MACE-MPA-0+D3(BJ) (machine-learned potential) run on rhombohedral MnBi2Se2Te2 (R3m) finished: bulk elastic modulus = 41 GPa
MACE-MPA-0+D3(BJ) (machine-learned potential) run on orthorhombic ordered Cd0.25Mg0.5Zn0.25O (Amm2) finished: bulk elastic modulus = 101 GPa
SevenNet-l3i5+D3(BJ) (machine-learned potential) run on triclinic YTaBr7Cl (P1) finished: bulk elastic modulus = 12 GPa
r²SCAN+D3(BJ) run on Sc2CN (P4/mmm) finished: bulk elastic modulus = 188 GPa
SevenNet-0 (machine-learned potential) run on SnGeSi2O8 (P1) finished: bulk elastic modulus = 11 GPa
PET-OMAD-S (machine-learned potential) run on tetragonal InSn3 (I4/mmm) finished: bulk elastic modulus = 51 GPa
DFT (LDA) run on rhombohedral GeBiSbTe4 (R3m) finished: bulk elastic modulus = 43 GPa
DFT (LDA) run on cubic ordered CuBr0.75Cl0.25 (P-43m) finished: bulk elastic modulus = 64 GPa
PET-MAD-S 1.6 (machine-learned potential) run on triclinic ordered CaHf0.25Zr0.75Te3 (P-1) finished: bulk elastic modulus = 44 GPa
SevenNet-l3i5 (machine-learned potential) run on Ga3Al3P2As4 (P3m1) finished: bulk elastic modulus = 67 GPa
MACE-MPA-0 (machine-learned potential) run on AlIn2NP2 (Pm) finished: bulk elastic modulus = 79 GPa
PET-OMat-S (machine-learned potential) run on cubic LiNiCdIn (F-43m) finished: bulk elastic modulus = 73 GPa